DFT results

compound; symmetry; system; theory; remark; result
ordered Hf₀.₂₅Zr₀.₇₅N; P6̄m2; O-on-N substitution (next to 3 Hf and 3 Zr), 1 in 16; PBE; doubtful; energy of substitution -1.7 eV
hcp yttrium; -; (0001) slab, 13.9 Å film; SevenNet-0 (machine-learned potential); -; surface energy 0.5 J/m^2
Cu₃Ga; P6₃/mmc; -; PW91; -; near-Fermi-level density of states (DOS, window half-width ≈ 0.2 eV) 0.295 states/eV per atom
Li₄C₂PN₃; Amm2; -; PBE; -; calculated smallest valence-to-conduction band gap at the same k-point 2.237 eV